Task: estimate the DFT-HSE06 result for a (11-20) film of Mg1 Te4 Zn3 (ca. 11 Å thick).
Answer: calculated energy gap 2.98 eV

Task: estimate the DFT (LDA) result for the neutral point defect V_O (site 4 of 4) in As2 Cu1 Mn2 O8 (space group P-1) (26-atom host supercell).
Answer: largest local spin magnetic moment μ_spin 4.714 μB

Task: estimate the mBEEF result for S substituting for Te in BeTe (space group F-43m) (1 in 27) (remark: doubtful: it includes the strain energy of another functional's geometry).
Answer: substitution energy -0.74 eV

Q: What does DFT-PBEsol give for Cd3 S1 Se2 (space group Cc)?
A: The average volume per atom is 26.9 Å³ per atom.

Task: estimate the AM05 result for a neutral Co vacancy (next to 6 Co, 2 Ru and 4 Ta) in Ta2Ru3Co3 (space group P4mm) (32-atom cell, from the pure elements) (remark: doubtful: it includes the strain energy of another functional's geometry).
Answer: formation enthalpy 2.48 eV

Task: estimate the r²SCAN-L result for PdF4 (space group Fdd2).
Answer: calculated energy gap 0.97 eV

Q: What does r²SCAN+SOC give for Au2 Ca1 Cu1 In3 Y2 (space group Cm)?
A: The DOS within ~0.4 eV of E_F is 0.431 states/eV per atom.

Task: estimate the DFT-PBEsol result for the (10-10) surface of AuBi2Sb (space group R-3m) (3.7 Å film).
Answer: γ_surf 0.45 J/m²